DFT results

InAlBP₃ (Cm, monoclinic) / LDA / calculated VBM–CBM gap 0.52 eV
LiGeP (R3m) / r2SCAN / ρ 2.651 g/cm^3 / average nearest-neighbor distance 2.382 Å / cell parameter a 3.625 Å / c-axis lattice parameter 18.25 Å / average Li-site bond length (2 nearest neighbors) 2.482 Å
ZrSnS₃Se (C2/m, monoclinic) / r2SCAN / heat of formation -1.05 eV per atom
magnesium boron nitride (Mg₃BN₃) (P4/mmm, tetragonal), relaxed from Pmmm / AFQMC / crystal binding energy relative to isolated atoms 4.568 eV per atom
B1 zirconium carbide, uniaxially strained by +2% along [111] / CHGNet 0.3.0 (machine-learned potential) / frequency of the lowest Γ-point optical mode (negative values denote imaginary frequencies) 61.01 cm-1
ZnCd₄S₂Te₃ (R3m, rhombohedral) / LAK (remark: doubtful: it includes the strain energy of another functional's geometry) / heat of formation -0.70 eV per atom
BaCaAg₂Sn₂ (Imm2, orthorhombic) / HSE06 / frequency of the lowest Γ-point optical mode (negative values denote imaginary frequencies) 50.47 cm-1
HfTiGa₂Sb₂ (Imma, orthorhombic) / PBEsol / calculated VBM–CBM gap 0.00 eV
SrCd₅O₆ (C2/m, monoclinic) / EV93 (remark: doubtful) / hole effective mass mh* harmonically averaged over directions 1.008 m₀
copper(I) oxide (Cu₂O) (Cmcm, orthorhombic) / HSE06 (remark: doubtful: it includes the strain energy of another functional's geometry) / relative total energy (Pn-3m phase taken as zero) 97.08 meV atom⁻¹
TaWGeSi₃ (P4mm, tetragonal), -1.6% (100) biaxial strain / r2SCAN (remark: without LO-TO splitting) / top zone-centre optical mode 408 cm-1
In2Ga2P3As (R3m) / PBEsol (remark: without LO-TO splitting) / top zone-centre optical mode 360 cm-1
RbLiCdO2 (C2/m), +1% biaxial strain in the (001) plane / r2SCAN / cell parameter a 11.60 Å / b-axis length 3.650 Å / c-axis lattice parameter 7.905 Å / ρ 4.790 g/cm^3 / average nearest-neighbor distance 2.214 Å / minimum first-shell distance around Li 1.987 Å
FeCo₂NiB₂ (Fmm2, orthorhombic) / PET-OMat-S (machine-learned potential) / V/N 8.8 Å3/atom
ScAgCd₂ (Fm-3m, cubic), +1.6% (111) biaxial strain / HSEsol / V/N 19.7 Å3/atom
Mg2YCu2 (I4/mmm) / PBEsol (remark: without LO-TO splitting) / top zone-centre optical mode 333 cm-1
Ruddlesden–Popper Cs₃Cd₂Cl₇ / PBEsol / V/N 30.7 Å3/atom
PbMg2CdTeSSe2 (P1) / EV93 / me* 0.37 m₀
Ca₃GaN (Pm-3m, cubic) / HSE06 / calculated VBM–CBM gap 0.00 eV
Zn₂Ga₂O₅ (R3m, rhombohedral), +1.5% (10-10) biaxial strain / DD-r2SCANH+SOC / calculated VBM–CBM gap 3.86 eV
Mn₂CoGe (F-43m, cubic), -1% (001) biaxial strain / r2SCAN (remark: doubtful: the run may have ended in a false, metastable or unconverged electronic or spin state) / DOS within ~0.2 eV of EF 0.448 states/eV per atom / mean Fermi velocity ⟨vF⟩ 4.293 10⁵ m/s / DOS spin polarization near EF -16.95 % / largest on-site spin moment 3.839 Bohr magnetons / strain energy Es 0.045 meV atom⁻¹ / mean biaxial stress (tension positive) 0.013 GPa
Y₅AlSb₆ (R3, rhombohedral) / MACE-MPA-0 (machine-learned potential) (remark: without LO-TO splitting) / top zone-centre optical mode 227 cm-1
AgZn₂InO₄ (I-42m, tetragonal) / r2SCAN / V/N 13.8 Å3/atom
ScKF4 (P4/mmm) / r2SCAN / heat of formation -3.80 eV per atom
La2PTe (P4/mmm), on the lattice of La2AsTe / SCAN / DOS within ~0.2 eV of EF 0.389 states/eV per atom / mean Fermi velocity ⟨vF⟩ 6.799 10⁵ m/s
HfRuFe₄ (F-43m, cubic) / PBEsol / bulk modulus K 175 GPa
Y3NiLi2Al3 (P-62m) / optB86b-vdW / DOS within ~0.2 eV of EF 0.979 states/eV per atom / largest on-site spin moment 0.000 Bohr magnetons
AuInAg₂ (P4mm, tetragonal) / PBEsol / DOS within ~0.2 eV of EF 0.345 states/eV per atom / c11 97.01 GPa / c12 99.83 GPa / c13 97.46 GPa / c33 177.4 GPa / c44 29.62 GPa
NbWSiC₃ (P3m1, trigonal), +0.8% (10-10) biaxial strain / r2SCAN-L / DOS within ~0.2 eV of EF 0.442 states/eV per atom / strain energy Es 2.002 meV atom⁻¹ / mean biaxial stress (tension positive) 3.447 GPa
anatase (titanium dioxide), uniaxially strained by -0.8% along [001] / Buckingham (force field) / strain energy Es 0.384 meV atom⁻¹ / uniaxial stress (+ tensile, − compressive) -1.365 GPa
BaCaZn₂Ge₂ (P-3m1, trigonal) / PBEsol / frequency of the lowest Γ-point optical mode (negative values denote imaginary frequencies) 56.32 cm-1
SrCaLi (P4/nmm, tetragonal) / PET-MAD-S 1.6 (machine-learned potential) / V/N 40.5 Å3/atom